1. amorphous InGaZnO4 of low density (4.75 g/cm³), In atom (with a share of the trapped electrons; neighbours O at 2.12, 2.18 and 2.18 Å; nearest metal Zn at 2.49 Å; 4.74 Å from the defect) at interstitial H (charge -1; as a hydroxyl; nearest metals Zn at 2.4 Å, In at 2.7 Å, In at 2.8 Å, Zn at 2.9 Å and In at 2.9 Å): HSE06 ΔSCF on r2SCAN geometries (remark: not checked against measurements; a learned potential made the glass; metals trap two of the electrons, and in HSE06 such forms are almost never as stable as charge +1; includes a lasting rearrangement of the glass; without the cell's charged background, about 0.2 eV higher per unit of positive charge) In 3d binding energy relative to the average for indium in the defect-free film -0.43 eV